r²SCAN predicts that Al1 Cu1 Mg1 (space group Imma) has a shear modulus G of 62.5 GPa, an elastic modulus (E) of 153 GPa, a Poisson's ratio of 0.22, a crystallographic density Dx of 4.09 g/cm3, a bulk modulus B of 91.5 GPa and an elastic anisotropy (universal index) of 0.25.

r²SCAN gives Ba3 F2 N2 Sr1 (space group Cm) a shear modulus G of 23.6 GPa, an elastic modulus (E) of 61.5 GPa, a Poisson's ratio of 0.30, a crystallographic density Dx of 5.37 g/cm3, a bulk modulus B of 51.7 GPa and an elastic anisotropy (universal index) of 0.45.

r²SCAN+U predicts that Ni1 O6 Pt1 Y2 (space group P21/c) has a shear modulus G of 72.0 GPa, an elastic modulus (E) of 192 GPa, a Poisson's ratio of 0.33, a crystallographic density Dx of 7.66 g/cm3, a bulk modulus B of 188 GPa and an elastic anisotropy (universal index) of 0.36.

r²SCAN+U gives Fe1 Mg2 O4 (space group Cmmm) a shear modulus G of 93.5 GPa, an elastic modulus (E) of 228 GPa, a Poisson's ratio of 0.22, a crystallographic density Dx of 3.92 g/cm3, a bulk modulus B of 133 GPa and an elastic anisotropy (universal index) of 0.27.

r²SCAN+rVV10 gives Br5 K1 Pb2 (space group I4/mcm) a shear modulus G of 12.1 GPa, an elastic modulus (E) of 30.6 GPa, a Poisson's ratio of 0.27, a crystallographic density Dx of 5.75 g/cm3, a bulk modulus B of 20.9 GPa and an elastic anisotropy (universal index) of 0.42. When Br5 K1 Pb2 (monoclinic, P21/c) is measured, the density is 5.619 g/cm³.

r²SCAN predicts that Cu3 Ga7 (space group Im-3m) has a shear modulus G of 26.8 GPa, an elastic modulus (E) of 72.8 GPa, a Poisson's ratio of 0.36, a crystallographic density Dx of 7.13 g/cm3, a bulk modulus B of 86.6 GPa and an elastic anisotropy (universal index) of 0.03.

r²SCAN gives Ca1 In6 Ni4 (space group I-42m) a shear modulus G of 47.5 GPa, an elastic modulus (E) of 121 GPa, a Poisson's ratio of 0.28, a crystallographic density Dx of 7.57 g/cm3, a bulk modulus B of 90.4 GPa and an elastic anisotropy (universal index) of 0.28.

r²SCAN gives Ca3 In4 Mg7 (space group C2/m) a shear modulus G of 21.2 GPa, an elastic modulus (E) of 53.6 GPa, a Poisson's ratio of 0.27, a crystallographic density Dx of 3.42 g/cm3, a bulk modulus B of 37.7 GPa and an elastic anisotropy (universal index) of 1.6.

r²SCAN gives Mn1 N3 Sr1 Zr1 (space group P21/m) a shear modulus G of 57.5 GPa, an elastic modulus (E) of 138 GPa, a Poisson's ratio of 0.20, a crystallographic density Dx of 4.95 g/cm3, a bulk modulus B of 65.4 GPa and an elastic anisotropy (universal index) of 2.5.

r²SCAN predicts that Ba4 Bi3 F17 (space group P1) has a shear modulus G of 30.4 GPa, an elastic modulus (E) of 79.8 GPa, a Poisson's ratio of 0.31, a crystallographic density Dx of 6.58 g/cm3, a bulk modulus B of 70.4 GPa and an elastic anisotropy (universal index) of 0.44.

r²SCAN gives S6 Se2 V5 (space group C2/m) a shear modulus G of 48.3 GPa, an elastic modulus (E) of 118 GPa, a Poisson's ratio of 0.22, a crystallographic density Dx of 4.23 g/cm3, a bulk modulus B of 69.3 GPa and an elastic anisotropy (universal index) of 0.31.

r²SCAN+rVV10 predicts that Ba2 Cu1 Ge1 (space group R3m) has a shear modulus G of 7.0 GPa, an elastic modulus (E) of 18.2 GPa, a Poisson's ratio of 0.31, a crystallographic density Dx of 4.55 g/cm3, a bulk modulus B of 15.4 GPa and an elastic anisotropy (universal index) of 13.